Simulation summary

With LDA, we obtain for NiAs-type NiBi (P63/mmc) (+2% uniaxial strain along [0001]) a calculated band gap of 0.0 eV. Experimentally, unstrained NiBi (B8_1, P63/mmc) has a band gap of 0 eV (a metal, no gap).